Computed values

We ran r²SCAN on Cr₃GeN (space group P4/mbm, #127) (spin-unpolarized) and found that its shear modulus is 79 GPa and its elastic modulus (E) is 214 GPa.

We ran r²SCAN on NbTiLaO₆ (space group P312, #149) and found that its shear modulus is 55.6 GPa and its elastic modulus (E) is 148 GPa.

When triclinic Mo₄K₂O₁₃ is calculated with r2SCAN+rVV10, the shear modulus is 17 GPa and the elastic modulus (E) is 45 GPa.

When SnCuOs₂Sb₄ (space group I4̄2m, #121) is calculated with r²SCAN, the shear modulus is 7 GPa and the elastic modulus (E) is 20 GPa.

We ran r2SCAN+rVV10 on ThOTe (space group P4/nmm) and found that its shear modulus is 55 GPa and its elastic modulus (E) is 135 GPa.

We ran GGA-PBE on Al₃Zr₄ (space group P6/mmm, #191) and found that its shear modulus is 78.7 GPa and its elastic modulus (E) is 190 GPa.

When sodium cyanate (NaOCN) (space group P3₁, #144) is calculated with GGA-PBE, the shear modulus is 3 GPa and the elastic modulus (E) is 10 GPa.

We ran r²SCAN on ReScBa₂O₆ (space group Fm3̄m, #225) and found that its shear modulus is 84.2 GPa and its elastic modulus (E) is 216 GPa.

We ran r²SCAN on VLuSr₂O₆ (space group Cmc2₁, #36) and found that its shear modulus is 29 GPa and its elastic modulus (E) is 76 GPa.

We ran r²SCAN on PbGe2O6 (space group C2/m) and found that its shear modulus is 82 GPa and its elastic modulus (E) is 212 GPa.

We ran r2SCAN+rVV10 on BePdF6 (space group P-1) and found that its shear modulus is 24 GPa and its elastic modulus (E) is 57 GPa.

When potassium oxide (K₂O) (space group Pnma, #62) is calculated with r²SCAN, the shear modulus is 14 GPa and the elastic modulus (E) is 36 GPa.

We ran r²SCAN on delta′-NbN (space group P63/mmc) and found that its shear modulus is 213 GPa and its elastic modulus (E) is 527 GPa. In experiments on NbN (hexagonal), the Young's modulus is 480 GPa. In experiments on NbN (phase not stated), the shear modulus is 156 GPa (isotropic average).

We ran GGA-PBE on cerium hexaboride (CeB₆) (space group Pm3̄m, #221) and found that its shear modulus is 119 GPa and its elastic modulus (E) is 289 GPa.

When Cs₂CdFeC₆N₆ (space group Fm3̄m, #225) is calculated with r2SCAN+rVV10, the shear modulus is 11 GPa and the elastic modulus (E) is 31 GPa.

When K₄Rb₃Cs₂As₃ (space group P3̄m1, #164) is calculated with r2SCAN+rVV10, the shear modulus is 9.5 GPa and the elastic modulus (E) is 24.2 GPa.

We ran r²SCAN on L10 TiGa (space group P4/mmm) and found that its shear modulus is 81 GPa and its elastic modulus (E) is 201 GPa.

We ran GGA-PBE on LiGaSi (space group F-43m) and found that its shear modulus is 50 GPa and its elastic modulus (E) is 117 GPa.

We ran r2SCAN+rVV10 on La₃SbO₃ (space group C2/m, #12) and found that its shear modulus is 36 GPa and its elastic modulus (E) is 95 GPa.

When PdMg₂Gd (space group Cmcm, #63) is calculated with GGA-PBE, the shear modulus is 27.1 GPa and the elastic modulus (E) is 70 GPa.

When Cu₃AsS₄ (space group Pmn2₁, #31) is calculated with r²SCAN, the shear modulus is 37 GPa and the elastic modulus (E) is 96 GPa. Experiment gives Cu3AsS4 (phase not stated) a shear modulus of 47.5 GPa (298 K, ultrasound) and a Young's modulus of 132 GPa (298 K).

When Ni₄Co₂B₃ (space group I4/mcm, #140) (spin-unpolarized) is calculated with r²SCAN, the shear modulus is 120 GPa and the elastic modulus (E) is 315 GPa.

We ran r²SCAN on NaBSe₂ (space group C2/m, #12) and found that its shear modulus is 6 GPa and its elastic modulus (E) is 15 GPa.

We ran r²SCAN on LuAg2 (space group I4/mmm) and found that its shear modulus is 38 GPa and its elastic modulus (E) is 101 GPa.